Calculated properties

MACE-MPA-0 (machine-learned potential) gives Sc2InGaO6 (Cm, monoclinic) an average volume per atom of 12.5 Å³/atom.